Relaxed structures from a DFT study of the gas-phase protolysis Al(CH3CH(CH3)O)(CH3)2 + PH3 → Al(CH3)2(PH2) + CH3CH(CH3)OH

They can include metastable forms and fragments. Learned potentials proposed many of the starting structures.

The reactants' complex (1 Al, 5 C, 16 H, 1 O and 1 P atoms, singlet), relaxed in ωB97X-D3(BJ):
24
pbc="F F F"
Al 1.119 0.62 0.069
C 0.921 1.168 1.943
H -0.124 1.126 2.297
H 1.51 0.515 2.611
H 1.285 2.197 2.11
C 2.783 0.888 -0.924
H 2.662 0.683 -2.001
H 3.17 1.917 -0.819
H 3.576 0.213 -0.558
C -1.993 -1.709 -0.951
H -2.25 -0.916 -1.672
H -1.506 -2.526 -1.508
H -2.926 -2.091 -0.506
C -1.043 -1.173 0.117
H -1.566 -0.354 0.659
C -0.675 -2.243 1.142
H -0.008 -1.824 1.912
H -1.57 -2.646 1.643
H -0.148 -3.072 0.643
O 0.118 -0.673 -0.509
P -0.471 2.244 -1.145
H -1.826 1.985 -0.858
H -0.507 2.015 -2.535
H -0.53 3.654 -1.162
